Calculated properties

PBEsol + Landauer transport run on C54 TiSi2(001) / 4 atomic planes of hcp Ti(0001) / bcc Mo(110) junction, bottom → top, 7:19:21 in-plane cells, strain ε_max = 2.9%, twist between close-packed rows θ_12 = 11° and θ_23 = 0°, a < b < c (remark: the same calculation in r2SCAN missed its lab check on sharp joins of pure metals; an idealized interface; its magnetic state is unsure; a lower structure may exist) finished: area-normalized resistance = 3.99 fΩ m², average reflection probability for electrons incident from the lower TiSi2 = 64.1 %, average electron reflection coefficient, incident from the top Mo = 84.7 %, G/A (Landauer) = 0.1866 ×10¹⁵ S/m²
r2SCAN with HSE06 band edges run on ZrO2 (P42/nmc), interstitial C (remark: a further charge may be stable; a lower state may be missing) finished: maximum stable charge state = 4 e, lowest charge state that is stable = 0.00 e
PBEsol run on Al-site Mo at the [1-10] symmetric tilt Σ3 (111) grain boundary in CsCl-type RuAl, solute coverage of one atom per 0.62 nm² (remark: not checked against measurements) finished: lowest segregation energy, referenced to a substitutional site in bulk RuAl (negative values favour segregation) = 0.45 eV
HSE06 ΔSCF on r2SCAN+rVV10 geometries run on hydroxylated α-Al2O3(0001) surface with 15.3 bridging OH groups per nm², surface O atom (bonded to H and 2 Al, and to Mo of the adsorbate; donating 2 H bonds to O; level with the adsorbate-free surface's top heavy atom; one of 2 alike) beside the adsorbed product of the step O-H* + MoOCl4 → O-MoOCl3* + HCl, at a coverage of 0.73/nm² (remark: its lab check passed, but had no case like this; the product may have lower forms) finished: O 1s binding energy (referenced to the vacuum level of the adsorbate-free surface, calibrated to one measured line) = 535.93 eV, XPS chemical shift of O 1s from the substrate component = 1.77 eV
RPBE ΔSCF on r2SCAN+rVV10 geometries run on adsorbate-free Ru(0001), N atom (bonded to H, and to 3 Ru of the surface) of intact adsorbed NH, at a coverage of 0.99/nm² (remark: not checked against measurements) finished: XPS chemical shift of N 1s vs. N bonded to 3 H in NH3(g) (adsorbate-free surface work function added) = -2.93 eV
transition-state theory on HSE06-D3(BJ)//r2SCAN+rVV10 run on Si(111) surface with each topmost Si atom bonded to one H atom, etch step (*Si)GeH2(OH) + H2O(g) → *SiH + GeH2(OH)2(g) (H2O breaking the last Ge-Si back bond), 1.15 nm² slab model (remark: r2SCAN+rVV10 missed its lab check on barriers; the reference surface relaxed to a lower form) finished: log₁₀[r(1 Torr, 25 °C)/s⁻¹] for reaction from the gas phase (r per free site) = -22.4, log₁₀[r(1 Torr, 250 °C)/s⁻¹] for reaction from the gas phase (r per free site) = -11.8, log₁₀[r(1 Torr, 600 °C)/s⁻¹] for reaction from the gas phase (r per free site) = -6.1, log10 of the rate constant in s⁻¹ for reaction from the adsorbed state at 25 °C = -18.0, log10 of the rate constant in s⁻¹ for reaction from the adsorbed state at 250 °C = -5.4, log10 of the rate constant in s⁻¹ for reaction from the adsorbed state at 600 °C = 1.2
r²SCAN run on amorphous In-Ga-Zn-O (In:Ga:Zn = 2:1:3), O atom (bonded to 2 In and 1 Zn; to 2 In and 2 Zn without the defect; 2.37 Å from the defect) at an O vacancy (charge 0; the missing O was bonded to 1 In, 1 Ga and 2 Zn; nearest metals Zn at 1.7 Å, In at 1.7 Å, Ga at 2.0 Å, Zn at 2.4 Å and Zn at 3.5 Å) (remark: not checked against measurements; a learned potential made the glass; it may ionize in a larger cell; includes a lasting rearrangement of the glass; with the core hole its sign may differ) finished: O 1s binding energy shift without final-state effects, relative to the O average in the defect-free film = -0.52 eV, defect-induced initial-state shift in the O 1s binding energy of the same atom = -0.19 eV
LAK on r2SCAN geometries run on amorphous InGaZnO4 with a low mass density of 4.75 g cm⁻³, In atom (neighbours O at 2.04 and 2.05 Å; nearest metal Zn at 3.19 Å; 2.96 Å from the defect) with the most spin in its sphere at an O vacancy holding one H (charge 0; as H on metal; the missing O was bonded to 2 In and 1 Ga; nearest metals Ga at 1.8 Å, In at 2.0 Å, In at 3.0 Å, Zn at 3.1 Å and In at 3.8 Å) (remark: a learned potential made the glass; this form is never the stable one in HSE06) finished: s-orbital spin population in the atom's PAW sphere = 0.206 electrons, l = 1 projected spin population in the atom's PAW augmentation sphere = 0.102 electrons, atomic d spin population ρ_d within the PAW radius = -0.005 electrons
transition-state theory on r2SCAN+rVV10 (no better than guessing on published processes) run on bare W(110) vs. methylated amorphous SiO2 standing in for SiOCH, σ(Si-CH3) = 2.8 nm⁻², σ(OH) = 1.4 nm⁻², initial uptake of bis(ethylcyclopentadienyl)ruthenium after the inhibitor butanal (100 Pa; a layer with a one-molecule gap in each cell wherever it stays), P_prec = 10 Pa (remark: this method missed its lab check on sticking probabilities; first steps on ideal surfaces, not a film's selectivity; one patch of a glass that a learned potential made; the slab may have a lower form; this approach missed its lab check on selectivity; uptake on SiOCH may be too high; uptake on W(110) may be too high) finished: decadic logarithm of the uptake rate ratio r(W(110))/r(SiOCH) at 250 °C = 18.2, decadic logarithm of the uptake rate ratio r(W(110))/r(SiOCH) at 350 °C = 14.6
optB88-vdW//rev-vdW-DF2 run on elementary step CH3N* + * → CH2N* + H* on θ-CuAl2(001) with Al termination (remark: the same calculation in rev-vdW-DF2 missed its lab check) finished: activation energy from the adsorbed reactant = 1.32 eV
BEEF-vdW on rescaled rev-vdW-DF2 geometries run on outward diffusion of H at the Ru/Si-terminated CsCl-type RuSi(110) surface, 1.4 at./nm² of H, subsurface-to-surface migration between the most stable sites, starting depth up to 2.15 Å (remark: not checked against measurements) finished: overall energy barrier without zero-point correction = 0.03 eV
r2SCAN molecular dynamics run on clean (111) surface of platinum, one impact of a neutral 14.3 eV Xe atom, θ_i = 45° from the normal, impact parameters b_1 = 1.72 Å and b_2 = 1.99 Å (both top-layer Pt), T_s = 0 K (remark: not checked against measurements; one trajectory, not a mean) finished: number of broken bonds remaining in the slab = 0.00
r2SCAN-D4//ωB97X-D3(BJ) run on the gas-phase dissociative ionization e⁻ + AlMe(OtBu) → AlMe + OtBu⁺ (rearranged) + 2 e⁻ (remark: not checked against measurements) finished: thermochemical threshold at 0 K = 9.51 eV
HSE06 (relaxed in HSE06) + transition-state theory with r2SCAN prefactors run on oxygen vacancy in amorphous In–Zn–O (In:Zn = 2:1), simulation cell of 168 atoms, sample ID 5 (remark: a learned potential made the glass; not checked against measurements; corrected for the glass's own relaxation) finished: log10(D [cm²/s]) (q = +2, T = 100 °C) = -14.9, log10(D [cm²/s]) (q = +2, T = 200 °C) = -11.8, log10(D [cm²/s]) (q = +2, T = 300 °C) = -9.8, log10(D [cm²/s]) (q = +2, T = 400 °C) = -8.4
PBEsol + non-self-consistent spin-orbit coupling on rescaled r2SCAN geometries run on Au (Fm-3m), free-standing 0.57 nm diameter [100] nanowire, 6 atoms per repeat (remark: partly reconstructed from the ideal cut) finished: Fermi-level DOS per atom = 0.246 states/(eV atom)
rev-vdW-DF2 run on Al(CH3CH(CH3)O)(CH3) adsorbed on Al-terminated Al3Ti(110) finished: minimum adsorbate–surface Al–Ti distance = 2.72 Å, nearest-neighbour distance from adsorbate Al to surface Al = 2.82 Å, minimum adsorbate–surface O–Al distance = 1.88 Å, Al–C bond length in the adsorbate = 1.98 Å, C–C bond length in the adsorbate = 1.52 Å, Al–O bond length in the adsorbate = 1.88 Å
scalar-relativistic ωB97M-V run on an isolated pair of neutral F and S atoms, lowest electronic state found, head-on collision, by centre-of-mass energy (remark: not checked against measurements) finished: closest-approach distance at 1 eV = 1.225 Å, closest-approach distance at 3 eV = 1.179 Å, closest-approach distance at 10 eV = 1.076 Å, closest-approach distance at 30 eV = 0.934 Å, closest-approach distance at 100 eV = 0.746 Å, closest-approach distance at 300 eV = 0.554 Å
PBEsol on r2SCAN+rVV10 geometries run on a free-standing (001) film of 4 cation layers cut from monoclinic (P21/c) HfO2, in-plane lattice relaxed, with areas as cut, bare (remark: not checked against measurements; the film left that phase as it relaxed, and what it became depends on the search) finished: slab energy in excess of the bulk crystal divided by the total area of both surfaces = 1.090 J/m², E_rel (reference: bulk monoclinic P21/c) = 448.5 meV per cation, abs. face-to-face vacuum-level offset = 0.00 eV
optB88-vdW//rev-vdW-DF2 run on Si adatom on Co(0001) (remark: the same calculation in rev-vdW-DF2 missed its lab check) finished: formation energy (reference species: SiH4(g), H2(g)) = -0.50 eV
LC-ωPBE-D3(BJ)/SMD//B3LYP-D4 run on the aqueous cleavage of the Si-O bond of SiF3-OSiH3 (a cluster model of SiO2) by water (helped by H3PO4), 3 further explicit waters, etchant at 1 mol/L, associative path (remark: this method missed its lab check) finished: ΔG‡ at 25 °C (maximum rise in G from the reactants or any prior minimum) = 52.9 kJ mol⁻¹, log10 of the Eyring rate constant per bond (s⁻¹) at 25 °C and 1 M etchant = 3.5
LDA run on polar orthorhombic (Pca21) Hf0.5Zr0.5O2 with Mg on 3.12% of the cation sites and compensating vacancies on 1.56% of the O sites, (111) film at +2% biaxial strain, one quasi-random Zr16Hf15MgO63 cell (remark: not checked against measurements) finished: calculated energy band gap (counting any defect levels) = 3.65 eV
rev-vdW-DF2//r2SCAN+rVV10 run on bare Cu(111), isopropoxodimethylaluminium adsorbed on a full inhibitor layer of acetylacetone (enol) (bound by Hacac → C5H7O2* + ½ H2; 2.7 per nm²), less one molecule per cell,, 1.48 nm² cell (remark: not checked against measurements) finished: E_ads of the molecule (negative = bound) = -1.51 eV
harmonic transition-state theory on rev-vdW-DF2 run on the reaction PH* → H* + P* on Mo(110) (remark: this method missed its lab check on barriers) finished: log10(k_f/s⁻¹) at 200 °C = 12.0, log10(k_f/s⁻¹) at 300 °C = 12.2, log10(k_f/s⁻¹) at 400 °C = 12.3, base-10 logarithm of the per-site reverse rate constant in s⁻¹ at 300 °C and unit coverages = 5.3
binary-encounter-Bethe (BEB) theory on Hartree-Fock orbitals with an ωB97M-V threshold run on gaseous GaMe2(PH3), name: dimethyl(phosphine)gallium (remark: not checked against measurements) finished: peak value of the total electron ionisation cross-section Q_ion = 14.5 Å², electron kinetic energy at the ionisation cross-section peak (E_peak) = 66 eV
PBE0-D3(BJ)/SMD//B3LYP-D4 run on H2O + Ge(OH)(SiH3)3 reaction yielding Ge(OH)2(SiH3)2 + SiH4 in water, 1 molar in pure water, molecules treated as undissociated, explicit solvent omitted (remark: checked against only a few measurements) finished: reaction free energy at 25 °C = -9.1 kJ mol⁻¹
ωB97M-V/SMD//B3LYP-D4 run on HF-mediated Si–O bond cleavage of SiH3-OH in water, associative attack at 1 molar etchant, with 3 more water molecules included explicitly (remark: this method missed its lab check) finished: complexation free energy at 25 °C (reactant complex minus separated reactants) = 17.7 kJ mol⁻¹, free-energy difference at 25 °C (first intermediate, an adduct, minus separated reactants) = 54.6 kJ mol⁻¹, ΔG(IM2) relative to isolated reactants (adduct, T = 25 °C) = 7.7 kJ mol⁻¹, ΔG_PC relative to isolated reactants (T = 25 °C) = 6.6 kJ mol⁻¹
r²SCAN run on a-InGaO (In:Ga = 3:1), O atom (bonded to 2 In and 1 Ga at 1.78 to 2.11 Å), sample 4, generated by quenching, no defect introduced (remark: such values missed their lab check; a learned potential made the glass) finished: C_Q(¹⁷O) = 4.80 MHz, quadrupolar asymmetry parameter η_Q = 0.29
harmonic transition-state theory on r2SCAN+rVV10//rev-vdW-DF2 run on surface reaction CH3NH* → CH3N* + H* on the Si-terminated PtSi(011) surface (axes b < a < c) (remark: the same calculation in rev-vdW-DF2 missed its lab check on barriers; the surface itself rearranges) finished: base-10 logarithm of the per-site reverse rate constant in s⁻¹ at 300 °C and unit coverages = 2.7
LDA run on vacancy-compensated Ca-doped Pca2₁ HfO2, Ca on 6.25% of cation sites and vacancies on 3.12% of O sites, (111) film with ε_xx = ε_yy = -2% in the film plane, one quasirandom Hf30Ca2O62 supercell, monodomain, index 1 for the long axis, index 3 for the polarization direction relative to fluorite (remark: not checked against measurements) finished: C11 = 423 GPa, C22 = 390 GPa, C33 = 383 GPa, C23 = 140 GPa, C13 = 152 GPa, C12 = 185 GPa
CCSD(T)//ωB97X-D3(BJ) run on the gas-phase dissociative electron attachment e⁻ + TeCl(NCO) → Te(NCO) + Cl⁻ (remark: not checked against measurements) finished: thermochemical threshold at 0 K = -0.99 eV
ωB97M-V//ωB97X-D3(BJ) run on the gas-phase dissociation SnHEt2⁻ → SnHEt + C2H5⁻ (remark: not checked against measurements) finished: energy of dissociation at 0 K = 3.44 eV
PBE0-D3(BJ)//ωB97X-D3(BJ) run on gas-phase dissociative electron attachment e⁻ + InMe(NEtMe) → InMe + NEtMe⁻ (remark: not checked against measurements) finished: thermochemical threshold at 0 K = 0.53 eV